Calculated properties

SevenNet-0 (machine-learned potential) run on CoFeBeSi (F4̄3m) finished: E_f = -0.5 eV atom⁻¹
HSE06@PBE run on InGaAl2N4 (P3m1), 3 + 3 superlattice finished: calculated bandgap energy = 1.6 eV
PET-OMAD-S (machine-learned potential) run on TaAsP (Pmmn), SL with (m, n) = (2, 2) finished: volume per atom = 15 Å³/atom
rSCAN run on Bi₂MnTe₄, atomically thin sheet finished: EA = 4.0 eV